[DFT-r2SCAN] Rb4HCl3 (Cmmm), at 2 GPa: volume per atom = 31.1 Å³/atom
[DFT-HSE06] HgMg4S5 (I-4m2): formation energy from the elements = -1.30 eV per atom
[DFT (LDA)] intermetallic Zr2In (P63/mmc): formation energy from the elements = -0.35 eV per atom
[PET-OMat-S (machine-learned potential)] CuZnPt2Ba4Sb4 (Imm2), uniaxially strained by -3% along [001]: strain-induced change in total energy = 5.497 meV atom⁻¹, uniaxial tensile stress (negative in compression) = -1.970 GPa
[optPBE-vdW] antiperovskite SnSr3O (Pm-3m), uniaxially strained by -1.6% along [001]: strain-induced change in total energy = 1.935 meV atom⁻¹, uniaxial tensile stress (negative in compression) = -1.398 GPa
[rVV10] tantalum hafnium molybdenum sulfide (TaHfMoS6) (P3m1) (remark: without LO-TO splitting): highest Γ-point phonon frequency = 405 1/cm
[DFT-r2SCAN] Sc2La6SO (Fm-3m) (remark: doubtful: the cell and its end members may not have kept one structure): excess enthalpy over a mechanical mixture of Pm-3m La3ScO and Pm-3m La3ScS = -8.519 meV atom⁻¹
[vdW-DF2] VS (Pnma), -1% biaxial strain in the (001) plane: calculated bandgap = 0.00 eV